When a ferroelectric o-phase (Pca21) Hf0.5Zr0.5O2 (001) layer between two grounded Hf (0001) contacts (8 cation planes thick, ordered alloy, hcp Hf strained to fit the film, abrupt single-domain model, polarization counted from cubic fluorite, polarized from bottom to top, with one O moved from the film's outermost layer into the electrode at the top interface, one per 79 Å², neutral cell, planes counted from the interface that the polarization points away from) is calculated with r2SCAN+rVV10 (remark: not checked against measurements; the electrode is strained by up to 5.1%), the electronic density of states D(EF) in cation layer 1 is 0.083 per eV per cation, the electronic density of states D(EF) in cation layer 2 is 0.0044 per eV per cation, the electronic density of states D(EF) in cation layer 3 is 0.00052 per eV per cation, the electronic density of states D(EF) in cation layer 4 is 7.2e-05 per eV per cation, the electronic density of states D(EF) in cation layer 5 is 0.00027 per eV per cation and the electronic density of states D(EF) in cation layer 6 is 0.0027 per eV per cation.
We ran r²SCAN on magnesium fluoride (P42/mnm, No. 136) (rutile-type, [100] uniaxial tension, all other stress components relaxed) and found that its separation of the magnesium–fluorine neighbours most extended by the load at 0% applied tensile strain is 1.975 Å, its separation of the magnesium–fluorine neighbours most extended by the load at 1% applied tensile strain is 1.979 Å, its separation of the magnesium–fluorine neighbours most extended by the load at 2.5% applied tensile strain is 1.986 Å, its separation of the magnesium–fluorine neighbours most extended by the load at 5% applied tensile strain is 1.999 Å, its separation of the magnesium–fluorine neighbours most extended by the load at 7.5% applied tensile strain is 2.016 Å and its separation of the magnesium–fluorine neighbours most extended by the load at 10% applied tensile strain is 2.037 Å.
When subsurface nitrogen occupying an interstitial position in Si-terminated IrSi(011) (axis convention b < a < c, 5.1 N atoms per nm² (4 per cell), most weakly bound atom in the most stable subsurface site at 2.15–4.3 Å, other atoms of the layer left on the surface) is calculated with rev-vdW-DF2 (remark: this method missed its lab check on pure metals; the layer reconstructs the surface, and other reconstructions may be lower; a whole plane shifted sideways, so it may depend on the slab's size; reference state: metastable, as a structure with two adatoms bonded lies lower), the energy relative to the N adatom is 0.77 eV.
We ran PBE0-D3(BJ)/SMD//B3LYP-D4 on breaking of the Si-O bond of Si(OH)2-O in ring Si(OH)2O(SiH2O) (strained SiO2 cluster) by water, with NH3 assisting, in aqueous solution (3 extra explicit H2O, [etchant] = 1 M, associative alternative to the lowest pathway found) (remark: this method missed its lab check) and found that its ΔG‡ at 25 °C (maximum rise in G from the reactants or any prior minimum) is 21.7 kJ mol⁻¹.
We ran PW6B95-D3(BJ)//ωB97X-D3(BJ) on the reactant complex of the gas-phase oxidative addition Rh(hfac)(CO)2 + N2H4 → Rh(hfac)(NH2)2(CO)2 (singlet; hfac: hexafluoroacetylacetonate) (remark: not checked against measurements) and found that its ΔH(298 K) relative to separated reactants is -27.6 kJ mol⁻¹.
When nickel (Fm-3m, No. 225) ([100] tensile deformation with full transverse and shear relaxation) is calculated with GGA-PBEsol (remark: past the first instability in PBEsol), the lateral strain ε_lat parallel to [010] at 15% axial extension is -3.8 %, the lateral strain ε_lat parallel to [010] at 17.5% axial extension is -4.3 %, the lateral strain ε_lat parallel to [010] at 20% axial extension is -4.8 %, the lateral strain ε_lat parallel to [010] at 22.5% axial extension is -5.1 %, the lateral strain ε_lat parallel to [010] at 25% axial extension is -5.4 % and the lateral strain ε_lat parallel to [010] at 27.5% axial extension is -5.7 %.
We ran HSE06-D3(BJ)//r2SCAN+rVV10 on the ligand transfer O* + BBr3 → O-BBr2* + Br*, which hands Br to a top In atom (originally bonded to 5 O) on bare bixbyite In2O3(111) (1.78 nm² cell) (remark: not checked against measurements; includes a rearrangement of the surface; the ligand ends on another atom) and found that its reaction energy from the separated reactants to the product is -2.12 eV.
We ran ωB97M-V/SMD//B3LYP-D4 on the second transition state in the aqueous cleavage of the Si-Si bond of Si(OH)3-Si(SiH3)2GeH3 (a cluster model of SiGe) by OH⁻ (3 further explicit waters, etchant at 1 mol/L, associative path; at this point: Si-Si breaks) and found that its Wiberg bond index of the Si–Si bond to the leaving group is 0.34, its charge of the central Si in Knizia's intrinsic atomic orbital scheme is 1.80 e and its net atomic charge of the leaving Si from IAO population analysis is -0.40 e.
We ran ωB97M-V/SMD//B3LYP-D4 on aqueous Sn–N bond cleavage by HF and H3O⁺ in the Sn(OH)3-NHSn(OH)3 cluster model of an oxidized tin nitride surface (extra explicit H2O: 3, etchant: 1 mol/L, preassociated, pathway: metal binds incoming ligand first) (remark: this method missed its lab check; the metal has fewer neighbors than in many solids, so may react far more easily than its film; the metal may hold too few waters; ωB97M-V's barriers on metals are below measured ones; forms with a further bridge, which can be much lower, were left out) and found that its log10 of the pseudo-first-order Eyring rate constant per bond in s⁻¹ at 25 °C and 1 mol/L preassociated etchant is -1.3.
When an O atom (of a hydroxyl; neighbours In at 2.15 Å (which has 6 O), In at 2.16 Å (6 O); H at 0.969 Å; 0.97 Å from the defect) at interstitial H (charge +1; as a hydroxyl; nearest metals In at 2.5 Å, In at 2.6 Å, In at 2.8 Å, Ga at 2.9 Å and In at 3.0 Å) in amorphous In-Ga oxide (In:Ga = 2:1) is calculated with r2SCAN with half a core hole (remark: such values missed their lab check; a learned potential made the glass; includes a lasting rearrangement of the glass), the ΔE_onset (O K-edge XAS, relative to the same atom without the defect) is 1.43 eV and the O K-edge XANES centroid shift (same atom, with defect minus without) is 0.75 eV.
When the complex formed by the H interstitial and Hf at the Al position (H(i)–Hf(Al)) in wurtzite aluminum nitride (charge -1, spin 1/2, about C1 symmetry, nucleus: Al with 4 N at 1.87 to 1.92 Å, 2.97 Å from the atom with the most spin) is calculated with HSE (remark: the isotropic part lacks core polarization), the ²⁷Al isotropic hyperfine coupling constant is 11.0 MHz and the b(²⁷Al) = (A∥ − A_iso)/2 is 7.93 MHz.
We ran r²SCAN on F diffusion along the coincidence interface of Ir(111) with Ta-terminated WC-type TaN(0001) (matched at 16:13 surface cells, rotated by 13.9°, TaN strained by 2.7% and 2.7%) (remark: this method missed its lab check; an idealized interface) and found that its [-101] diffusion activation energy, migration plus any defect formation is 3.75 eV and its [1-21] diffusion activation energy, migration plus any defect formation is 3.75 eV.
We ran r²SCAN on an O atom (bonded to 1 In and 2 Ga; 3.09 Å from the defect) at interstitial H (charge -1; as a hydroxyl; nearest metals Ga at 2.4 Å, Ga at 2.5 Å, Ga at 2.8 Å, In at 2.9 Å and In at 3.2 Å) in amorphous indium gallium oxide with an atomic In:Ga ratio of 1:2 (remark: such values missed their lab check; a learned potential made the glass; metals trap two of the electrons, and in HSE06 such forms are almost never as stable as charge +1; includes a lasting rearrangement of the glass) and found that its ¹⁷O quadrupole coupling C_Q (eQV_zz/h) is 5.24 MHz and its EFG tensor asymmetry is 0.60.
We ran HSE06 on r2SCAN geometries on a Ga atom (bonded to 5 O; 2.65 Å from the defect) at interstitial H (charge -1; as a hydroxyl; nearest metals Ga at 2.2 Å, Ga at 2.3 Å, Ga at 2.3 Å, Ga at 2.6 Å and Ga at 2.7 Å) in amorphous indium gallium oxide with an atomic In:Ga ratio of 1:5 (remark: such values missed their lab check; a learned potential made the glass; metals trap two of the electrons, and in HSE06 such forms are almost never as stable as charge +1; includes a lasting rearrangement of the glass) and found that its ⁷¹Ga quadrupole coupling constant (C_Q) is -14.7 MHz.
When the fourth transition state in the aqueous cleavage of the Si-N bond of SiF3-N(SiH3)2 (a cluster model of silicon nitride) by HF (6 further explicit waters, etchant at 1 mol/L, associative path; at this point: H transfer) is calculated with ωB97M-V/SMD//B3LYP-D4, the Si-N Wiberg bond order (bond to the leaving group) is 0.39, the charge of the central Si in Knizia's intrinsic atomic orbital scheme is 1.95 e and the net atomic charge of the leaving N from IAO population analysis is -1.10 e.
We ran ωB97M-V/SMD//B3LYP-D4 on H3O⁺-mediated Si–Ge bond hydrolysis in SiH3–GeH3 (SiGe cluster model) in aqueous solution (direct reaction in 1 M etchant without forming an adduct, 3 extra explicit solvent waters) (remark: this method missed its lab check; the change with temperature is unreliable; probably too high, as the hydronium must stay beside the bond; ωB97M-V's barriers for Ge and SiGe are far above those from measured etch rates) and found that its ΔG‡ at 80 °C (maximum rise in G from the reactants or any prior minimum) is 168.8 kJ mol⁻¹, its per-bond log10 TST rate (rate in s⁻¹) for 1 M etchant at T = 80 °C is -12.1, its ΔG‡ at 160 °C (maximum rise in G from the reactants or any prior minimum) is 183.3 kJ mol⁻¹ and its per-bond log10 TST rate (rate in s⁻¹) for 1 M etchant at T = 160 °C is -9.2.